{"formula": "antipolar orthorhombic (Pbca) Hf0.5Zr0.5O2 with Se on 1.56% of the anion sites", "case": "σ = 0, single SQS configuration, Hf₁₆Zr₁₆O₆₃Se", "xc": "r²SCAN+rVV10", "Se effective coordination number": 3.6, "average length of bonds to Se [Å]": 2.533}